Simulation summary

Crystal & System & Functional & Energy of substitution [eV] \\
\hline
spinel Sc$_{2}$ZnO$_{4}$ & Ga$_\text{Zn}$ center, 1 of 4 replaced & SevenNet-0 (machine-learned potential) & 0.35 \\